compound; case; theory; remark; result
a free-standing (110) film of 3 cation layers cut from monoclinic (P21/c) Hf0.5Zr0.5O2; Hf and Zr in alternate planes, bare; one-shot HSE06 on r2SCAN+rVV10 orbitals and geometries; "this method missed its lab check; it may have no barrier to the lower form; only metastable; the k-mesh can miss a band edge"; "bulk-based ionization potential (IP) of the surface with higher E_vac 6.71 eV; IP (bulk VBM, lower-vacuum-level side) 6.67 eV"
substrate-free HfO₂ film 12 cation layers thick, cut parallel to the (101) plane of the non-polar Pbcn crystal; 4.9 x 5.7 x 5.2 Å reference cell for hkl, uncovered surfaces; one-shot HSE06 on r2SCAN+rVV10 orbitals and geometries; "not checked against measurements; the k-mesh can miss a band edge"; "ionization energy averaged over both surfaces 7.51 eV; average electron affinity (EA) of the top and bottom surfaces 1.97 eV; computed band gap Eg (counting any surface states) 5.5 eV"